Computed values

Sc2HfO5 (211) [No. 2], against: GaAs by band alignment (HSE06, as a correction to r2SCAN) -> lower of the electron and hole barriers from GaAs (HSE06, most stable facet) 2.19 eV